First-principles data

Compound & Method & Remark & Reaction threshold energy from thermochemistry at 0 K [eV] \\
\hline
electron attachment to an isolated GeCl(NH$_2$)$_3$ molecule with dissociation into neutral GeCl(NH$_2$)$_2$ and the NH$_2$⁻ anion & ωB97M-V//ωB97X-D3(BJ) & not checked against measurements & 3.02 \\